formula & symmetry & case & theory & remark & result \\
\hline
gallium arsenide (GaAs) & - & interstitial hydrogen paired with a substitutional sulfur impurity at the arsenic site, in its lowest form at each charge & DFT-r2SCAN & the pair may not be bound & charge-state transition level (2+/0) referenced to the VBM 0.11 eV; rate of change with pressure of E$_{T}$ − E$_{V}$ for the (+2/0) level -30 meV/GPa; pressure dependence of the (+2/0) level depth below E$_{C}$, d(E$_{C}$ − E$_{T}$)/dP 141 meV/GPa \\
amorphous indium gallium zinc oxide with an atomic ratio of In:Ga:Zn = 1:1:2 & - & O atom (of a hydroxyl; neighbours Ga at 1.87 Å (which has 4 O), In at 2.16 Å (5 O); H at 1.006 Å; 1.01 Å from the defect) at interstitial H (charge +1; as a hydroxyl; nearest metals Ga at 2.5 Å, Zn at 2.6 Å, Ga at 2.7 Å, In at 2.7 Å and In at 2.8 Å), 1 eV broadening, energy scale calibrated to ZnO's measured peak & LAK with a full core hole on r²SCAN geometries & not checked against measurements; a learned potential made the glass; includes a lasting rearrangement of the glass & oxygen K-edge photoabsorption cross section at peak 1 of 2 0.79 Mb; oxygen K-edge photoabsorption cross section at peak 2 of 2 1.61 Mb \\
gas-phase dissociation Co(EtCp)F → CoF + EtCp & - & - & ωB97M-V//ωB97X-D3(BJ) & not checked against measurements; a ground state's spin is unsure; spin-contaminated & BDE(0 K) 3.48 eV \\
a-Ta$_{2}$O$_{5}$ with 4.7 OH/nm² & - & reaction O-H* + O-TaCl4* → (O)2TaCl3* + HCl (later ligand exchange; following O-H* + TaCl5 → O-TaCl4* + HCl; the grafted Ta is bonded to one O of the surface; one surface proton has also moved), 1.27 nm² cell & r²SCAN+rVV10 & one patch of a glass that a learned potential made & net charge of the reacting O atom from Bader analysis of the transition state -1.22 e; net charge of the reacting H atom from Bader analysis of the transition state 0.50 e; net charge of the reacting Ta atom from Bader analysis of the transition state 2.78 e; net charge of the reacting Cl atom from Bader analysis of the transition state -0.54 e \\
gas-phase reaction TiI(OMe)3 → Ti(OMe)3 + I & - & - & a collision-limit estimate on ωB97M(2)//PBE0-D3(BJ) & not checked against measurements & log10 of an upper bound on the high-pressure rate constant in s⁻¹ at 200 °C -13.8; log10 of an upper bound on the high-pressure rate constant in s⁻¹ at 300 °C -8.4; log10 of an upper bound on the high-pressure rate constant in s⁻¹ at 400 °C -4.5 \\
B-niobium pentoxide & - & interstitial platinum & r²SCAN with HSE06 band edges & a lower state may be missing; the carriers may be the host's own; a charge may not be stable; a further charge may be stable & most positive thermodynamically stable charge state 6 e \\
Co(CO)$_{3}$(NO)* → Co(CO)$_{2}$(NO)* + CO* on Al/Co-terminated CoAl(110) with 17.6 Co/nm² preadsorbed & - & 0.91 nm² cell & harmonic transition-state theory on optB88-vdW//rev-vdW-DF2 & the same calculation in rev-vdW-DF2 missed its lab check on clean surfaces' barriers; it may split as it lands; only an estimate, as no saddle converged; may be too fast, as any rise to the separated fragments isn't counted; further bonds break past the saddle & log₁₀ of the forward rate constant k$_{f}$ (s⁻¹) at 200 °C 9.5; log₁₀ of the forward rate constant k$_{f}$ (s⁻¹) at 300 °C 10.0; log₁₀ of the forward rate constant k$_{f}$ (s⁻¹) at 400 °C 10.5 \\
copper dialuminide (CuAl$_{2}$) & I4/mcm, tetragonal & free-standing (101) slab, 1.12 nm thick,, 18 atomic layers, both faces Al-terminated and cut 0.34 Å above the next Cu layer, with 4.3 H atoms/nm² adsorbed in an ordered layer on the top face, 300 K, current along [1-1-1], by projection on atomic spheres & DFT-r2SCAN & - & G$_{layer}$/G$_{total}$ (ballistic, layer 6 from the top, Al) 3.6 %; G$_{layer}$/G$_{total}$ (ballistic, layer 7 from the top, Al) 3.8 %; G$_{layer}$/G$_{total}$ (ballistic, layer 8 from the top, Cu) 10.3 %; G$_{layer}$/G$_{total}$ (ballistic, layer 9 from the top, Al) 4.4 %; G$_{layer}$/G$_{total}$ (ballistic, layer 10 from the top, Al) 4.4 %; G$_{layer}$/G$_{total}$ (ballistic, layer 11 from the top, Cu) 10.2 % \\